Computed values

r2SCAN run on Hg2STe [I-42d], neutral Te-on-Hg antisite, 32-atom cell, from the pure elements finished: formation energy E_f = 1.71 eV
PET-OMat-S (machine-learned potential) run on Ga2Al2AsSb3 [Pmm2], neutral Sb-on-As antisite defect (SbAs), 32-atom cell, chemical potentials of the pure elements finished: formation energy E_f = 0.46 eV
optB88-vdW run on Y6ScAlN8 [R-3m], neutral N interstitial (N_i), 48-atom cell, chemical potentials of the pure elements (remark: doubtful: it includes the strain energy of another functional's geometry) finished: formation energy E_f = 1.20 eV
SG4 run on CaAuBi [Cmc21], neutral Ca monovacancy (VCa), 24-atom cell, chemical potentials of the pure elements (remark: doubtful: it includes the strain energy of another functional's geometry) finished: formation energy E_f = 2.44 eV